Experiment gives Mg2FeH6 (Fm-3m) a density of 2.76 g/cm³. Calculations on Mg2FeH6 (No. 225) with r²SCAN yield a crystallographic density Dx of 2.85 g/cc, an energy above the convex hull of competing phases of -132 meV atom⁻¹ and a cohesive energy of 2.78 eV atom⁻¹.
With r²SCAN, we obtain for La3Au2Si2 (Immm) a crystallographic density Dx of 7.99 g/cc, a cohesive energy of 4.85 eV atom⁻¹ and a DOS at the Fermi level of 0.501 per eV per atom.
Calculations on Cs6Zn2O5 (No. 8) with r²SCAN yield a crystallographic density Dx of 5.00 g/cc, an energy above the convex hull of competing phases of 12 meV atom⁻¹ and a cohesive energy of 3.00 eV atom⁻¹.
With PBE, we obtain for LaNiAsO (P4/nmm) a crystallographic density Dx of 6.78 g/cc, an energy above the convex hull of competing phases of -45 meV atom⁻¹, a cohesive energy of 5.65 eV atom⁻¹ and a DOS at the Fermi level of 0.41 per eV per atom.
Calculations on ScAl3O6 (No. 148) with r²SCAN yield a crystallographic density Dx of 3.98 g/cc, an energy above the convex hull of competing phases of 59 meV atom⁻¹ and a cohesive energy of 6.57 eV atom⁻¹.
With r2SCAN+rVV10, we obtain for PdTe3 (No. 166) a crystallographic density Dx of 7.84 g/cc, an energy above the convex hull of competing phases of 58 meV atom⁻¹, a cohesive energy of 3.17 eV atom⁻¹ and a DOS at the Fermi level of 0.59 per eV per atom.
With r²SCAN, we obtain for ordered Mg0.5Zn0.5 (No. 221) a crystallographic density Dx of 4.29 g/cc, an energy above the convex hull of competing phases of 55 meV atom⁻¹, a cohesive energy of 1.66 eV atom⁻¹ and a DOS at the Fermi level of 0.29 per eV per atom.
In the lab, Ni2ZrSn (Fm-3m) shows a density of 8.82 g/cm³ (MnCu2Al type (Heusler), X-ray density, X-ray powder diffraction). With PBE, we obtain for Ni2ZrSn (No. 225) a crystallographic density Dx of 8.63 g/cc, an energy above the convex hull of competing phases of 51 meV atom⁻¹, a cohesive energy of 5.22 eV atom⁻¹ and a DOS at the Fermi level of 0.55 per eV per atom.
With r²SCAN, we obtain for Ru3Ir3Pt2P4 (P-43m) a crystallographic density Dx of 13.50 g/cc, an energy above the convex hull of competing phases of 47 meV atom⁻¹, a cohesive energy of 5.91 eV atom⁻¹ and a DOS at the Fermi level of 0.47 per eV per atom.
With r²SCAN, we obtain for La4Rh6Pd7 (Im-3m) a crystallographic density Dx of 10.14 g/cc, an energy above the convex hull of competing phases of 138 meV atom⁻¹, a cohesive energy of 5.06 eV atom⁻¹ and a DOS at the Fermi level of 0.94 per eV per atom.
With r²SCAN, we obtain for BaZnSiO4 (P63) a crystallographic density Dx of 4.67 g/cc, an energy above the convex hull of competing phases of 15 meV atom⁻¹ and a cohesive energy of 5.58 eV atom⁻¹.
With r2SCAN+rVV10, we obtain for SrBiO2Cl (No. 63) a crystallographic density Dx of 6.19 g/cc, an energy above the convex hull of competing phases of -56 meV atom⁻¹ and a cohesive energy of 4.60 eV atom⁻¹.
Calculations on BaIr2Ga2 (I4/mmm) with PBE yield a crystallographic density Dx of 10.50 g/cc, a cohesive energy of 4.84 eV atom⁻¹ and a DOS at the Fermi level of 0.30 per eV per atom.
Calculations on LaYbBiTe (No. 216) with r2SCAN+rVV10 yield a crystallographic density Dx of 8.08 g/cc, an energy above the convex hull of competing phases of 44 meV atom⁻¹, a cohesive energy of 4.41 eV atom⁻¹ and a DOS at the Fermi level of 0.74 per eV per atom.
Calculations on La3Pt3In3H2 (P-62m) with r²SCAN yield a crystallographic density Dx of 10.08 g/cc, a cohesive energy of 4.63 eV atom⁻¹ and a DOS at the Fermi level of 0.633 per eV per atom.
As measured, Ba2SiSe4 (P21/m) has a density of 4.9 g/cm³ (monoclinic, calculated from X-ray cell). Calculations on Ba2SiSe4 (No. 11) with r2SCAN+rVV10 yield a crystallographic density Dx of 4.89 g/cc, an energy above the convex hull of competing phases of -83 meV atom⁻¹ and a cohesive energy of 4.59 eV atom⁻¹.
With r²SCAN, we obtain for ordered LiBa0.5Ca0.5H3 (No. 8) a crystallographic density Dx of 2.86 g/cc, an energy above the convex hull of competing phases of 39 meV atom⁻¹ and a cohesive energy of 2.70 eV atom⁻¹.
Calculations on KAlSi (No. 129) with PBE yield a crystallographic density Dx of 2.05 g/cc, an energy above the convex hull of competing phases of -53 meV atom⁻¹, a cohesive energy of 3.06 eV atom⁻¹ and a DOS at the Fermi level of 0.16 per eV per atom.
With r²SCAN, we obtain for Li3AgTe2 (No. 206) a crystallographic density Dx of 4.55 g/cc, an energy above the convex hull of competing phases of 3 meV atom⁻¹ and a cohesive energy of 2.94 eV atom⁻¹.
With r2SCAN+rVV10, we obtain for ThSnI6 (No. 163) a crystallographic density Dx of 5.15 g/cc, an energy above the convex hull of competing phases of 1 meV atom⁻¹ and a cohesive energy of 3.39 eV atom⁻¹.
In the lab, MgI2 (P-3m1) shows a density of 4.43 g/cm³ (298 K) and a cohesive energy of 180 kcal/mol. With r2SCAN+rVV10, we obtain for CdI2-type MgI2 a crystallographic density Dx of 4.49 g/cc, an energy above the convex hull of competing phases of -654 meV atom⁻¹ and a cohesive energy of 2.80 eV atom⁻¹.
With r2SCAN+rVV10, we obtain for TiSiSe (No. 139) a crystallographic density Dx of 4.92 g/cc, an energy above the convex hull of competing phases of 111 meV atom⁻¹, a cohesive energy of 5.01 eV atom⁻¹ and a DOS at the Fermi level of 0.51 per eV per atom.
With r²SCAN, we obtain for Hf2GaN (No. 194) a crystallographic density Dx of 11.90 g/cc, an energy above the convex hull of competing phases of 46 meV atom⁻¹, a cohesive energy of 6.30 eV atom⁻¹ and a DOS at the Fermi level of 0.29 per eV per atom.
With PBE, we obtain for Ba2Ir3PtSn4 (No. 129) (without spin polarization) a crystallographic density Dx of 10.55 g/cc, a cohesive energy of 4.91 eV atom⁻¹ and a DOS at the Fermi level of 0.51 per eV per atom.